Simulation summary

Formula  Symmetry  Method  Mixing energy relative to Cu2HfP2 and Ag2HfP2 in the P-3m1 structure [meV/atom]
CuAgHfP2  Cm, #8  RPA@r2SCAN  36.33